Simulation summary

Within PBEsol+DMFT, TiAuZn2(110) surface (space group F-43m) (4.4 Å film) is found to have a largest lasting moment of a d shell in the paramagnet of 0.599 μB, a largest instantaneous moment of a d shell of 1.841 μB and a mass enhancement of the quasiparticles of 1.436.
D022 TaPd3 (space group I4/mmm) was studied in TM, where its density of states within about 0.4 eV of the Fermi level equals 0.392 states/eV per atom.
Within PBEsol, a neutral vacancy on the Al sublattice (site 3 of 3) in Fe3Al5 (space group P4/mmm) (32-atom cell, Al-rich) is found to have a formation energy of 2.57 eV.
Within SOGGA, neutral vanadium on the Co site (site 2 of 3) in VCo7 (space group P-6m2) (24-atom cell, V-rich) (remark: doubtful: it includes the strain energy of another functional's geometry) is found to have a formation energy of -0.10 eV.
Within r2SCAN+rVV10, Si on the C site in TiCrC2 (space group P63/mmc) (1 in 16) is found to have a substitution energy of 2.87 eV.
Within MACE-MPA-0 (machine-learned potential), VFe2Pt6 (space group Fmmm) is found to have an elastic Debye temperature of 321.3 K.
Within r2SCAN, Ir substituting for Ti in geikielite (MgTiO3) (space group R-3) (1 in 8) (remark: doubtful) is found to have a substitution energy of 8.65 eV.
Within r2SCAN, GaAlS3(010) surface (space group Pnma) (7.1 Å film) is found to have a computed band gap of 3.20 eV.